| crystal | functional | remark | hopping rate per path along the step edge, at its foot, at 25 °C [s⁻¹] | hopping rate per path along the step edge, at its foot, at 100 °C [s⁻¹] | hopping rate per path along the step edge, at its foot, at 250 °C [s⁻¹] | hopping rate per path along the step edge, at its foot, at 400 °C [s⁻¹] |
|---|---|---|---|---|---|---|
| isolated In adatom at the B-type step (triangular microfacet) on Hf(0001) | transition-state theory on r2SCAN+rVV10 with PBEsol's prefactor | this method missed its lab check on barriers; the slab's magnetism may be an artefact | 260000 | 6e+06 | 2.1e+08 | 1.5e+09 |
| Fe adatom at a close-packed Ir(100) step | transition-state theory on PBEsol with r2SCAN+rVV10's prefactor | the same calculation in r2SCAN+rVV10 missed its lab check on barriers | 0.020 | 17 | 35000 | 2.5e+06 |
| Pd adatom at a close-packed Mo(110) step | transition-state theory on PBEsol with r2SCAN+rVV10's prefactor | the same calculation in r2SCAN+rVV10 missed its lab check on barriers | 3.1e+06 | 4.5e+07 | 9.4e+08 | 5.1e+09 |
| isolated Ag adatom at the B-type step (triangular microfacet) on Os(0001) | transition-state theory on RPBE with r2SCAN+rVV10's prefactor | the same calculation in r2SCAN+rVV10 missed its lab check on barriers | 7.9e+06 | 9e+07 | 1.5e+09 | 6.8e+09 |
| a single Ni adatom at a close-packed step of Cu(100) | transition-state theory on r2SCAN+rVV10 | this method missed its lab check on barriers | 410000 | 1.1e+07 | 4.7e+08 | 3.8e+09 |
| one Ag adatom at the A step of Rh(111), the step with a square microfacet | transition-state theory on PBEsol | the same calculation in r2SCAN+rVV10 missed its lab check on barriers | 8.8e+06 | 1.1e+08 | 2.1e+09 | 1e+10 |
| one Au adatom at the A step of Zn(0001), the step with a square microfacet | transition-state theory on r2SCAN+rVV10 | this method missed its lab check on barriers | 860000 | 1.6e+07 | 4.7e+08 | 3.1e+09 |
| Au adatom at a close-packed Al(100) step | transition-state theory on PBEsol with r2SCAN+rVV10's prefactor | the same calculation in r2SCAN+rVV10 missed its lab check on barriers | 1500 | 110000 | 1.4e+07 | 2.1e+08 |
| Pt adatom at a close-packed Ni(100) step | transition-state theory on r2SCAN+rVV10 with RPBE's prefactor | this method missed its lab check on barriers; the prefactor is assumed, and may be tenfold off | 3300 | 200000 | 2.1e+07 | 2.7e+08 |
| one Zn adatom at the A step of Pd(111), the step with a square microfacet | transition-state theory on RPBE with PBEsol's prefactor | the same calculation in r2SCAN+rVV10 missed its lab check on barriers; the slab's magnetism may be an artefact | 1.2e+06 | 2.5e+07 | 7.9e+08 | 5.4e+09 |
| Mo adatom at a close-packed Au(100) step | transition-state theory on PBEsol with r2SCAN+rVV10's prefactor | the same calculation in r2SCAN+rVV10 missed its lab check on barriers; the adatom is metastable, as it's lower once it enters or rearranges the surface | 210 | 24000 | 5.2e+06 | 1e+08 |
| Ir adatom at a close-packed Pt(100) step | transition-state theory on RPBE with r2SCAN+rVV10's prefactor | the same calculation in r2SCAN+rVV10 missed its lab check on barriers; the adatom is metastable, as it's lower once it enters or rearranges the surface; functionals disagree on its spin | 0.0049 | 4.8 | 12000 | 940000 |
| a single Ag adatom at a close-packed step of Ta(110) | transition-state theory on PBEsol | the same calculation in r2SCAN+rVV10 missed its lab check on barriers; the search for paths was incomplete | 1.3e+07 | 1.3e+08 | 2e+09 | 8.9e+09 |
| isolated Al adatom at the B-type step (triangular microfacet) on Ag(111) | transition-state theory on RPBE with r2SCAN+rVV10's prefactor | the same calculation in r2SCAN+rVV10 missed its lab check on barriers; the adatom is metastable, as it's lower once it enters or rearranges the surface | 6.2e+08 | 3.5e+09 | 2.5e+10 | 7.4e+10 |
| a single Ag adatom at a close-packed step of Nb(110) | transition-state theory on PBEsol | the same calculation in r2SCAN+rVV10 missed its lab check on barriers | 3.1e+07 | 2.8e+08 | 3.3e+09 | 1.3e+10 |
| isolated Sn adatom at the B-type step (triangular microfacet) on Ti(0001) | transition-state theory on r2SCAN+rVV10 with PBEsol's prefactor | this method missed its lab check on barriers; the adatom is metastable, as it's lower once it enters or rearranges the surface | 1.4e+09 | 5.9e+09 | 3.1e+10 | 7.6e+10 |